Compound, Case, Method, Remark, Result
"GaAs(110) with OH on every surface Ga and H on every surface As, one per atom", "reaction O-H* + WF6 → O-WF5* + HF (first ligand exchange), 1.35 nm² slab cell", r2SCAN+rVV10, -, Bader charge of the reacting H atom at the transition state 0.70 e; Bader charge of the reacting W atom at the transition state 3.41 e; Bader charge of the reacting F atom at the transition state -0.69 e
clean (-111)-oriented slab of monoclinic HfO2, "etch step *OH + *OH → *O + H2O(g) (H2O forming from OH and a neighbouring OH; once the site has reacted with 2 HF), lateral cell area of 1.31 nm²", r2SCAN+rVV10, the reference surface relaxed to a lower form; the saddle covers only a later part of the step, Bader charge of the reacting H atom at the transition state 0.65 e
hydroxylated α-Al2O3(0001) slab carrying 5.1 terminal OH and 5.1 bridging OH groups per square nanometre, "reaction O-H* + GaMe3 → O-GaMe2* + CH4 (first ligand exchange), periodic cell with a 1.37 nm² cross section", r2SCAN+rVV10, charges from the smooth valence density, Bader charge of the reacting H atom at the transition state 0.46 e; Bader charge of the reacting Ga atom at the transition state 1.36 e; Bader charge of the reacting C atom at the transition state -0.57 e